DFT results

Q: What does vdW-DF give for a neutral gallium antisite on the tellurium site in trigonal Ga4TeSe3 [P3m1] (32 atoms per supercell, pure elements as reference) (remark: doubtful: it includes the strain energy of another functional's geometry)?
A: The E_form is 1.7 eV.

Task: estimate the SevenNet-l3i5 (machine-learned potential) result for a neutral tungsten antisite on the aluminum site in hexagonal W2AlN [P63/mmc] (32 atoms per supercell, pure elements as reference).
Answer: E_form 1.4 eV

Task: estimate the MACE-MPA-0 (machine-learned potential) result for a neutral lithium antisite on the silicon site in orthorhombic LiSiNO [Pca21] (32 atoms per supercell, pure elements as reference).
Answer: E_form 7.5 eV

Task: estimate the r2SCAN meta-GGA result for a neutral niobium interstitial in tetragonal BaPbNb2O6 [P4/mmm] (30 atoms per supercell, pure elements as reference).
Answer: E_form 5.1 eV

Q: What does DFT (PBE) give for a neutral vacant zinc site in rhombohedral Mg3Zn2O5 [R-3m] (40 atoms per supercell, pure elements as reference) (remark: doubtful: it includes the strain energy of another functional's geometry)?
A: The E_form is 5.8 eV.

Task: estimate the MACE-MPA-0 (machine-learned potential) result for a neutral silicon antisite on the tin site (next to 2 Ge and 2 Si) in orthorhombic Sn3Si3Ge10 [Imm2] (32 atoms per supercell, pure elements as reference).
Answer: E_form 0.0 eV

Q: What does DFT-LDA give for a neutral arsenic antisite on the phosphorus site (site 3 of 5) in a sheet of Ge5SiAsP5 (36 atoms per supercell, pure elements as reference) (remark: doubtful: it includes the strain energy of another functional's geometry)?
A: The E_form is 0.0 eV.

Q: What does rev-vdW-DF2 give for a neutral vacant selenium site (next to 3 Ti) in trigonal HfTiSe4 [P-3m1] (24 atoms per supercell, pure elements as reference)?
A: The E_form is 2.7 eV.

Task: estimate the MACE-MPA-0+D3(BJ) (machine-learned potential) result for a neutral Se vacancy in In4TeSeS2 [P3m1] (32-atom cell, from the pure elements).
Answer: E_form 2.4 eV

Task: estimate the DFT (PBE) result for a neutral hydrogen interstitial defect in rhombohedral NaInSe2 [R-3m] (28 atoms per supercell, pure elements as reference) (remark: doubtful: it includes the strain energy of another functional's geometry).
Answer: E_form 1.3 eV

Task: estimate the MACE-MPA-0 (machine-learned potential) result for a neutral Si-on-Mo antisite in MoSiC2 [P-4m2] (32-atom cell, from the pure elements).
Answer: E_form -0.8 eV

Task: estimate the r2SCAN meta-GGA result for a neutral vacant oxygen site (site 6 of 6) in monoclinic Al3GaO6 [Cm] (30 atoms per supercell, pure elements as reference) (remark: doubtful: it includes the strain energy of another functional's geometry).
Answer: E_form 7.1 eV

Q: What does r2SCAN meta-GGA give for a neutral vacant gallium site (site 1 of 2) in trigonal Sc3InGa2N6 [P3m1] (48 atoms per supercell, pure elements as reference)?
A: The E_form is 5.8 eV.

Task: estimate the DFT-LDA result for a neutral nitrogen interstitial defect in hexagonal WMo2C3 [P-6m2] (24 atoms per supercell, pure elements as reference) (remark: doubtful: it includes the strain energy of another functional's geometry).
Answer: E_form 3.1 eV

Task: estimate the DFT (PBEsol) result for a neutral vacant selenium site (site 4 of 8) in monoclinic HfZrTi2Se8 [Pm] (24 atoms per supercell, pure elements as reference) (remark: doubtful: it includes the strain energy of another functional's geometry).
Answer: E_form 2.5 eV

Q: What does DFT (PBE) give for a neutral vacant silicon site in zincblende SiGe [F-43m] (54-atom simulation cell, Ge-rich chemical potentials) (remark: doubtful)?
A: The E_form is 2.1 eV.

Task: estimate the DFT (PBE) result for a neutral aluminum antisite on the antimony site in B3 aluminium antimonide (32-atom simulation cell, Al-rich chemical potentials) (remark: doubtful).
Answer: E_form 1.9 eV

Q: What does DFT (PBE) give for a neutral vacant arsenic site in zincblende aluminium arsenide (54-atom simulation cell, As-rich chemical potentials)?
A: The E_form is 3.9 eV.

Q: What does SCAN give for a neutral vacant carbon site (next to 2 Nb and 4 Ti) in tetragonal TiNbCN [I-4m2] (32 atoms per supercell, pure elements as reference) (remark: doubtful: it includes the strain energy of another functional's geometry)?
A: The E_form is 1.4 eV.

Q: What does DFT-LDA give for a neutral vacant tungsten site in hexagonal WMoTe4 [P-6m2] (24 atoms per supercell, pure elements as reference) (remark: doubtful: it includes the strain energy of another functional's geometry)?
A: The E_form is 2.4 eV.

Q: What does DFT (PBEsol) give for a neutral vacant platinum site in L10 iron platinum (32-atom simulation cell, Pt-rich chemical potentials)?
A: The E_form is 2.6 eV.

Q: What does r²SCAN+D3(BJ) give for a neutral vacant oxygen site in rhombohedral Ba2LaTaO6 [R-3] (30 atoms per supercell, pure elements as reference)?
A: The E_form is 6.9 eV.

Task: estimate the PET-OMat-S (machine-learned potential) result for a neutral In vacancy (site 1 of 3) in In3GaAlSb5 [R3m] (40-atom cell, from the pure elements).
Answer: E_form 1.9 eV

Q: What does DFT-LDA give for a neutral vacant oxygen site in tetragonal plumbous oxide (32-atom simulation cell, O-rich chemical potentials)?
A: The E_form is 3.7 eV.

Task: estimate the DFT (PBEsol) result for a neutral tantalum antisite on the lithium site in LiNbO3-type lithium metatantalate (40 atoms per supercell, pure elements as reference).
Answer: E_form 3.8 eV

Q: What does SevenNet-0 (machine-learned potential) give for a neutral oxygen interstitial defect in rhombohedral Zr3CN [R3c] (30 atoms per supercell, pure elements as reference)?
A: The E_form is -4.6 eV.

Task: estimate the DFT (PBEsol) result for a neutral Sc vacancy (site 1 of 2) in Sc3InN4 [R-3m] (32-atom cell, from the pure elements).
Answer: E_form 9.8 eV

Q: What does DFT (PBEsol) give for a neutral vacant nitrogen site in rhombohedral Hf2CN [R-3m] (32 atoms per supercell, pure elements as reference)?
A: The E_form is 3.6 eV.

Task: estimate the DFT (PBE) result for a neutral Se-on-Cd antisite in Pd5CdSe [P4/mmm] (28-atom cell, from the pure elements).
Answer: E_form 1.6 eV

Task: estimate the DFT (PBEsol) result for a neutral sulfur antisite on the selenium site in rhombohedral Zn3S2Se [R3m] (24 atoms per supercell, pure elements as reference).
Answer: E_form -0.4 eV

Task: estimate the PET-OMat-S+D3(BJ) (machine-learned potential) result for a neutral Sn-on-Pt antisite in Sn2PtS6 [P-3m1] (36-atom cell, from the pure elements).
Answer: E_form -0.3 eV

Q: What does vdW-DF give for a neutral Hf vacancy (site 1 of 2) in HfC [P63mc] (32-atom cell, C-rich) (remark: doubtful: it includes the strain energy of another functional's geometry)?
A: The E_form is 7.1 eV.